First-principles data

We ran r2SCAN on the (13-1) surface of Ni7Pt5 [P2] (remark: on the second side of (13−1), nearest to Pt) and found that its ΔE‡_diss(H2S*, r²SCAN) is 0.08 eV and its r2SCAN transition-state energy for H2S dissociation is -0.639 eV.
We ran r2SCAN on the (0001) face of Zr-Pt-Bi compound Zr6PtBi2 [P-62m] (remark: on the Zr3Pt side of (0001), nearest to Zr) and found that its ΔE‡_diss(H2S*, r²SCAN) is 0.09 eV and its r2SCAN transition-state energy for H2S dissociation is -0.951 eV.
When the (112) surface of TmNiGa4 [Cmcm] is calculated with r2SCAN (remark: on (112), S next to Ni and Tm, H to Tm), the ΔE‡_diss(H2S*, r²SCAN) is 0.31 eV and the r2SCAN transition-state energy for H2S dissociation is -0.539 eV.
When the (0001) face of D024 ZrPd3 [P63/mmc] is calculated with r2SCAN (remark: on the first side of (0001), S next to Zr, H to Pd and Zr), the ΔE‡_diss(H2S*, r²SCAN) is 0.02 eV and the r2SCAN transition-state energy for H2S dissociation is -0.66 eV.